Simulation summary

BEEF-vdW on rev-vdW-DF2 geometries predicts that an ordered monolayer of the sulfonic acid C12H26O3S (R-SO3H → RSO3* + ½ H2, R = dodecyl) on (0001) face of bare cobalt (surface density 4.76 molecules per nm², 1 in each cell) (remark: not checked against measurements; uncertain by about 0.2 μB) has a FM slab spin moment difference, coated minus uncoated of 0.0 μB per molecule.